Computed values

Compound, Space group, Theory, Remark, Result
Mg4Pt2PdZn, R-3m, PET-OMat-S (machine-learned potential), -, lowest zone-center optical phonon frequency (negative if imaginary) 62.58 cm-1
ordered NbFeRuAl0.75Ga0.25, "P-43m, #215", DFT (r2SCAN), doubtful: the gap is so narrow that the bands may be crossed or inverted, theoretical smallest direct gap 0.115 eV